Simulation summary

Task: estimate the r²SCAN+rVV10 result for a Si atom (in C4H12NSi; bonded to N and 2 C, and to O of the surface) of reacted SiMe3(NMe2) (split into C4H12NSi (on Al and O) and CH3 (on Al)) on bare a-Al₂O₃ (at a coverage of 0.90/nm²) (remark: one small patch, and a learned potential made the glass; other products may be lower).
Answer: interatomic distance between bonded Si and N atoms 1.79 angstrom, interatomic distance between bonded Si and C atoms 1.85 angstrom, bond length between adsorbate Si and surface O 1.65 angstrom and height h above the top non-H atom of the adsorbate-free slab 1.5 angstrom

Task: estimate the DFT-r2SCAN result for a defect pair of silicon on the aluminum site and silicon on the aluminum site in w-aluminum nitride (0 charge state, slightly distorted from Cs to C1 symmetry).
Answer: length of the shortest Si–N bond at the defect center 1.710 angstrom, avg. Si–N separation (3 N neighbours, Si of the defect more distant from its closest N) 1.790 angstrom and net μ_spin 0 μB